Calculated properties

hybrid DFT (HSE06) predicts that the H_O defect in trigonal YOF (remark: this charge state isn't settled) has a dNN(H–Y) at q = -2 of 2.22 Å, a H displacement from the ideal lattice site, charge state -2 of 1.80 Å, a dNN(H–Y) at q = -3 of 2.21 Å and a H displacement from the ideal lattice site, charge state -3 of 1.79 Å.
ωB97M-V/SMD//B3LYP-D4 with 12 explicit outer waters predicts that the aqueous equilibrium [Zr(OH)4(H2O)2] + HSO3⁻ + H⁺ ⇌ [Zr(SO3)(OH)2(H2O)4] (ligand, in any protonation state: sulfite) (remark: not checked against measurements, and ωB97M-V/SMD's mean absolute error on binding constants is 1.8 log units) has a logarithmic equilibrium constant log K at 25 °C of 11.7 and a standard molar Gibbs energy of reaction at 25 °C of -66.8 kJ mol⁻¹.
HSE06 on r²SCAN geometries gives an In atom (bonded to 5 O; 3.34 Å from the defect) at interstitial H (charge -1; as H on metal; nearest metals Ga at 1.7 Å, Zn at 1.8 Å, Ga at 2.5 Å, In at 2.9 Å and In at 3.2 Å) in amorphous InGaZnO4 quenched at 3 K/ps (remark: such values missed their lab check, which had only other elements; a learned potential made the glass; usually not the lowest form at this charge) a ¹¹⁵In quadrupolar coupling constant C_Q of 357 MHz.
HSE06 on r²SCAN geometries predicts that an O atom (bonded to 1 In and 2 Ga; 3.94 Å from the defect) at interstitial H (charge +1; as a hydroxyl; nearest metals Ga at 2.3 Å, In at 2.5 Å, Ga at 2.7 Å, Ga at 2.8 Å and In at 3.1 Å) in indium gallium oxide (amorphous, 1 In per 2 Ga) (remark: such values missed their lab check; a learned potential made the glass) has a ¹⁷O C_Q of 6.71 MHz.